crystal & symmetry & functional & result & expt. \\
\hline
Y15AgTi15MoO56 & R-3m & r²SCAN & theoretical density 5.05 g/cm^3; energy above the lowest-energy combination of other phases 17 meV per atom; E$_{coh}$ 6.92 eV/atom & - \\
Mn$_2$Pt$_2$SbSe & No. 115 & r²SCAN & theoretical density 9.91 g/cm^3; energy above the lowest-energy combination of other phases 225 meV per atom; E$_{coh}$ 4.31 eV/atom; total density of states (TDOS) at E$_F$ 0.20 per eV per atom & - \\
LiThCu$_4$ & No. 216 & r²SCAN & theoretical density 8.77 g/cm^3; energy above the lowest-energy combination of other phases 2 meV per atom; E$_{coh}$ 3.97 eV/atom; total density of states (TDOS) at E$_F$ 0.55 per eV per atom & - \\
Ca$_9$Ge$_2$S$_8$ & No. 8 & r²SCAN & theoretical density 2.82 g/cm^3; energy above the lowest-energy combination of other phases 85 meV per atom; E$_{coh}$ 4.71 eV/atom & - \\
BeAlZr2Te2 & Amm2 & r2SCAN+rVV10 & theoretical density 5.94 g/cm^3; E$_{coh}$ 4.78 eV/atom; total density of states (TDOS) at E$_F$ 0.409 per eV per atom & - \\
CaHf$_4$N$_6$ & No. 5 & r²SCAN & theoretical density 9.63 g/cm^3; energy above the lowest-energy combination of other phases 83 meV per atom; E$_{coh}$ 6.90 eV/atom & - \\
Na$_4$W$_5$S$_{20}$ & No. 1 & r2SCAN+rVV10 & theoretical density 4.14 g/cm^3; E$_{coh}$ 4.44 eV/atom & - \\
Y$_2$ScIrO$_6$ & No. 14 & r²SCAN & theoretical density 7.14 g/cm^3; energy above the lowest-energy combination of other phases 64 meV per atom; E$_{coh}$ 6.71 eV/atom & - \\
IrPd$_3$Pt$_4$Si$_4$ & No. 215 & OFR2 & theoretical density 12.90 g/cm^3; total density of states (TDOS) at E$_F$ 0.36 per eV per atom & - \\
ZrIr & No. 62 & GGA-PBEsol & theoretical density 13.12 g/cm^3; energy above the lowest-energy combination of other phases 6 meV per atom; total density of states (TDOS) at E$_F$ 0.56 per eV per atom & - \\
Li$_2$HgCl$_4$ & No. 227 & r²SCAN & theoretical density 3.86 g/cm^3; energy above the lowest-energy combination of other phases 21 meV per atom; E$_{coh}$ 2.76 eV/atom & - \\
Li$_2$O & No. 129 & r²SCAN & theoretical density 2.10 g/cm^3; energy above the lowest-energy combination of other phases 128 meV per atom; E$_{coh}$ 3.85 eV/atom & Li2O (Fm-3m): density 2.013 g/cm³ (given as specific gravity), cohesive energy 275.99 kcal/mol (single crystal, 0 K) \\
GeS & No. 11 & r2SCAN+rVV10 & theoretical density 4.17 g/cm^3; E$_{coh}$ 3.83 eV/atom & GeS (Pnma): cohesive energy 715 kJ/mol (heats of formation); GeS (amorphous): density 3.31 g/cm³ (freshly precipitated powder) \\
Ag$_6$GaGe & No. 187 & r²SCAN & theoretical density 9.54 g/cm^3; energy above the lowest-energy combination of other phases 86 meV per atom; E$_{coh}$ 2.91 eV/atom; total density of states (TDOS) at E$_F$ 0.29 per eV per atom & - \\
Y$_4$Bi$_2$O & No. 139 & r2SCAN+rVV10 & theoretical density 7.45 g/cm^3; energy above the lowest-energy combination of other phases 123 meV per atom; E$_{coh}$ 5.11 eV/atom; total density of states (TDOS) at E$_F$ 0.40 per eV per atom & - \\
Ir$_2$SbAsS$_2$ & No. 4 & r2SCAN+rVV10 & theoretical density 10.26 g/cm^3; energy above the lowest-energy combination of other phases 34 meV per atom; E$_{coh}$ 5.13 eV/atom & - \\